Calculated properties

According to PBEsol ΔSCF on HSE06 geometries, an Al atom (bonded to 4 O at 1.72 to 1.77 Å; 5.5 Å into the amorphous Al2O3 from the interface) in a stack of amorphous Al2O3/amorphous InGaZnO4 heterostructure (remark: atoms' shifts narrowly missed their lab check; one small model of the interface; the frozen core made Al's shifts 12% off in test molecules) has an Al 2p CLS vs. mean BE inside a-Al2O3 of -0.35 eV, an initial-state Al 2p core-level shift with respect to the average line position inside the a-Al2O3 of -0.44 eV and a final-state screening component of the Al 2p XPS shift from the mean line in the bulk-like region of the amorphous Al2O3 of 0.09 eV.
According to r2SCAN, Sn at the Rh(111)/α-Al2O3(0001) coincidence interface with Al-terminated α-Al2O3 (1 solute per 0.75 nm², 3:1 surface unit cell match, twist angle 30°, Al2O3 strain -2.2% and -2.2%) (remark: not checked against measurements; an idealized interface, with no sites tried inside the Al2O3; the cell's two interfaces act on each other across the thin layer; a lower structure may exist; a lower, rearranged form isn't counted; the host has moments that may be an artifact) has a minimum segregation energy over all sites, relative to a substitutional site in bulk Rh (negative if bound) of -0.28 eV.
At the r2SCAN level, a Ga atom (bonded to 4 O; 2.34 Å from the defect) at interstitial H (charge +1; as a hydroxyl; nearest metals Ga at 2.3 Å, Zn at 2.5 Å, In at 2.6 Å, Ga at 2.8 Å and Zn at 3.4 Å) in amorphous InGaZnO4 with a low mass density of 5.24 g cm⁻³ (remark: not checked against measurements; a learned potential made the glass; includes a lasting rearrangement of the glass; without the cell's charged background, about 0.2 eV higher per unit of positive charge; with the core hole its sign may differ) shows a Ga 1s BE shift (initial state only) vs. mean Ga BE of the defect-free film of 0.44 eV and a Ga 1s binding energy shift in the initial-state approximation, relative to the same atom without the defect of 0.32 eV.
At the HSE06 level, oxygen atom replacing selenium in a free-standing 2H-WSe2 monolayer shows a favored charge state with the Fermi energy at the gap centre of 0.00 e and a single stable charge state of 0.00 e.
According to ωB97X-D3(BJ), gaseous ZnMe2(PH3)⁺ (doublet, cation of: dimethyl(phosphine)zinc) has an energy of zero-point vibrations of 2.623 eV.
According to RPBE on rescaled rev-vdW-DF2 geometries, Al in place of one N atom 2.4 Å below the N-terminated ε-TaN(10-11) surface (remark: the same calculation in rev-vdW-DF2 missed its lab check on pure metals; metastable, as a structure with a displaced host atom lies lower) has a substitution energy (Al taken from solid Al, N returned to gaseous NH3 minus 3/2 H2) of 6.06 eV and a segregation energy E_seg with respect to the same type of site at a depth of 4.8 Å (negative if this site is favoured) of -1.26 eV.
According to r2SCAN, NiAs-type SnIr (remark: not checked against measurements) has a ρλ along the a axis at constant λ of 9.97 ×10⁻¹⁶ Ω m², a c-axis ρ₀λ figure of merit in the constant-mean-free-path approximation of 14.6 ×10⁻¹⁶ Ω m² and a product of bulk resistivity and electron mean free path, averaged over current directions, with constant mean free path of 11.1 ×10⁻¹⁶ Ω m².
At the ωB97X-D3(BJ) level, gaseous WF6(NHMe2)⁺ (doublet, in loosely held pieces, cation of: (dimethylamine)hexafluorotungsten) shows a d_min(W–F) of 1.816 angstrom and a W–N separation of 4.352 angstrom.
According to ωB97X-D3(BJ), gaseous Cu(acac)2⁻ (singlet, anion of: bis(acetylacetonato)copper) has an energy of zero-point vibrations of 6.067 eV.
At the ωB97M-V//ωB97X-D3(BJ) level, the gas-phase dissociation C3F8⁺ → i-C3F7⁺ + F (parent molecule: octafluoropropane) (remark: not checked against measurements) shows a dissociation energy (T = 0 K) of 2.73 eV.
At the B2GP-PLYP-D3(BJ)//ωB97X-D3(BJ) level, the gas-phase dissociative ionization e⁻ + HfCl2(NH2)2 → HfCl(NH2)2 + Cl⁺ + 2 e⁻ (remark: not checked against measurements) shows a thermodynamic threshold (T = 0 K) of 18.30 eV.
At the rev-vdW-DF2 level, a 3-layer stack of BN in Ab Ba Ab stacking (sites lettered from the bottom, anions in capitals) (remark: not checked against measurements) shows a VBM energy with the top-side vacuum level set to zero of -6.025 eV and a CB edge position vs. top vacuum level of -1.718 eV.